Calculated properties

When Ti5Fe4Cu in P4/mmm is calculated with DFT (r2SCAN), the magnon bandwidth is 444 meV. When Fe1 Ga1 Sc2 in P4/mmm, No. 123 is calculated with DFT (r2SCAN), the magnon bandwidth is 737 meV, the fastest magnon speed is 41 km/s and the slowest magnon speed is 23 km/s. We ran DFT (r2SCAN) on Co6 Si1 Y12 in Im3̄, No. 204 and found that its magnon bandwidth is 342 meV. When Mn5 O15 Sr6 in R32, No. 155 is calculated with DFT (r2SCAN), the magnon bandwidth is 73 meV and the fastest magnon speed is 17 km/s. When Co2 Sn3 in R3̄c, No. 167 is calculated with DFT (r2SCAN), the magnon bandwidth is 299 meV, the spin wave stiffness is 552 meV Å² and the exchange stiffness is 4.0 pJ/m. When Ca1 Fe1 Sc3 in Pm3̄m, No. 221 is calculated with DFT (r2SCAN), the magnon bandwidth is 334 meV. We ran DFT (r2SCAN) on Co4 Ru1 Sc5 in P4/mmm, No. 123 and found that its magnon bandwidth is 506 meV, its fastest magnon speed is 88 km/s and its slowest magnon speed is 37 km/s. When Cr1 O4 Rh1 in Cmmm, No. 65 is calculated with DFT (r2SCAN), the magnon bandwidth is 231 meV, the spin wave stiffness is 735 meV Å² and the exchange stiffness is 5.4 pJ/m.